Computed values

We ran DFT-r2SCAN on the (110) surface of ScTa4C4 [I4/m] (ending in half a plane of Sc over TaC) and found that its work function is 3.02 eV.

We ran DFT-r2SCAN on the (110) BaMg2Ag4 surface [I4/mmm, tetragonal] (BaAg2-terminated, with Ag beneath) and found that its work function is 2.59 eV.

We ran DFT-r2SCAN on the (0001) surface of CaLa2C [P-3m1] (ending in La over C) and found that its work function is 3.38 eV.

We ran DFT-r2SCAN on the (100) Rh5Ga2As surface [Pbam, orthorhombic] (Rh-terminated, with Rh and Ga beneath) and found that its work function is 4.56 eV.

When the (111) Ta8CN7 surface [Fm-3m, cubic] (terminated by 3 N (out of 4 N), with 4 Ta beneath) is calculated with DFT-r2SCAN, the work function is 5.31 eV.

We ran DFT-r2SCAN on the (10-10) Pt3CuAg2 surface [P-3m1, trigonal] (PtAg-terminated, with PtCu beneath) and found that its work function is 4.88 eV.

When the (110) Ta3W surface [P4/mmm, tetragonal] (terminated by 2 Ta, with TaW beneath) is calculated with DFT-r2SCAN, the work function is 3.84 eV.

When the (111) C15 YFe2 surface (Fe-terminated, with Y beneath) is calculated with DFT-r2SCAN, the work function is 3.21 eV.

When the (100) C15 YAl2 surface (terminated by half a plane of Y, with 2 Al beneath) is calculated with DFT-r2SCAN, the work function is 3.24 eV.

We ran DFT-r2SCAN on the (01-12) L1₁-ordered PtCu surface (PtCu-terminated, with PtCu beneath) and found that its work function is 5.31 eV.

When the (100) LaAgAs2 surface [Pbcm, orthorhombic] (LaAs-terminated, with Ag beneath) is calculated with DFT-r2SCAN, the work function is 3.65 eV.

When the (001) surface of LaNiCuSi2 [P4/nmm] (ending in half a plane of La over Ni) is calculated with DFT-r2SCAN, the work function is 1.75 eV.

When the (110) surface of ScHf3N4 [Pm-3m] (ending in half a plane of Hf2N2 over ScHfN2) is calculated with DFT-r2SCAN, the work function is 2.49 eV.

We ran DFT-r2SCAN on the (210) Mg2NiRh5B2 surface [P4/mbm, tetragonal] (Rh2B2-terminated, with Rh beneath) and found that its work function is 4.94 eV.

We ran DFT-r2SCAN on the (101) surface of PdPtAgZn [P4mm] (ending in half a plane of Pd over Zn) and found that its work function is 4.51 eV.

We ran DFT-r2SCAN on the (210) CaCr2Al10 surface [P4/nmm, tetragonal] (terminated by Al (out of 4 Al), with Cr (out of CrAl), Al (out of CrAl), 3 Al (out of 4 Al) and 2 Al beneath) and found that its work function is 4.19 eV.

When the (10-10) NdAuIn surface [P-62m, hexagonal] (Nd-terminated, with Au beneath) is calculated with DFT-r2SCAN, the work function is 3.25 eV.

When the (101) Rh2CoSb surface [I4/mmm, tetragonal] (Rh-terminated, with Co beneath) is calculated with DFT-r2SCAN, the work function is 4.56 eV.

When the (110) surface of Sr3Ir4Sn4 [I-43m] (ending in Ir over Sn) is calculated with DFT-r2SCAN, the work function is 3.81 eV.

We ran DFT-r2SCAN on the (001) Ta4FeP surface [P4/mcc, tetragonal] (terminated by half a plane of FeP, with 4 Ta beneath) and found that its work function is 4.35 eV.

We ran DFT-r2SCAN on the (001) surface of Ta3ZnN [Cmcm] (ending in TaZn over Ta) and found that its work function is 4.49 eV.

When the (001) surface of FeSb2O6 [P42/mnm] (ending in FeO2 over SbO2) is calculated with DFT-r2SCAN, the work function is 5.25 eV.

When the (10-11) PrVGe3 surface [P63/mmc, hexagonal] (Ge-terminated, with Pr beneath) is calculated with DFT-r2SCAN, the work function is 3.69 eV.

We ran DFT-r2SCAN on the (011) Zr3PdPt2In2Ga surface [Amm2, orthorhombic] (terminated by half a plane of In, with ZrIn beneath) and found that its work function is 4.17 eV.

We ran r²SCAN+rVV10 on the (011) surface of Cu2GeTe3 [Imm2] (ending in half a plane of Cu over Te) and found that its work function is 4.58 eV.

When the (001) YPd2Si2 surface [I4/mmm, tetragonal] (Si-terminated, with 2 Pd beneath) is calculated with DFT-r2SCAN, the work function is 4.60 eV.

When the (100) surface of Pd8Ge [I4/mmm] (ending in 3 Pd over 3 Pd) is calculated with DFT-r2SCAN, the work function is 4.85 eV.

When the (0001) ScFe6Ge6 surface [P6/mmm, hexagonal] (Ge-terminated, with 3 Fe beneath) is calculated with DFT-r2SCAN, the work function is 4.95 eV.

We ran DFT-r2SCAN on the (001) La2Cu2P3 surface [C2/m, monoclinic] (La-terminated, with P beneath) and found that its work function is 2.72 eV.

When the (011) surface of B [Pnnm] (ending in B over B, B and B) is calculated with DFT-r2SCAN, the work function is 4.04 eV. In the lab, B (amorphous) shows a work function of 4.45 eV.

When the (010) surface of Mg8Ir2Au [C2/m] (ending in Mg8Ir2Au over Mg8Ir2Au) is calculated with DFT-r2SCAN, the work function is 3.87 eV.

We ran DFT-r2SCAN on the (110) Sr2PdO3 surface [Immm, orthorhombic] (O-terminated, with Sr2PdO2 beneath) and found that its work function is 4.93 eV.